{"compound": "α-cristobalite SiO2(101) with 4.9 single silanols per nm²", "system": "band of the antisymmetric C-H stretch of CH3 bonded to C (2 modes per cell) at the reacting site before the step O-Hf(NEtMe)(OH)2* + H2O → O-Hf(OH)3* + HNEtMe (earlier: Hf(NEtMe)4 binds at O-H and loses NEtMe as HNEtMe, then H2O replaces the grafted group's NEtMe with OH, releasing HNEtMe (twice)), 1.6 nm² cell", "method": "DFT (PBEsol)", "remark": "not checked against measurements", "IR intensity per cell with the field normal to the surface [km/mol]": 18}